Simulation summary

compound & symmetry & system & theory & substitutional energy [eV] \\
\hline
BiInS$_3$ & Pnma, no. 62 & point defect $\mathrm{Cd_{Bi}}$, substituted fraction x = 1/8 & PBEsol & 1.2 \\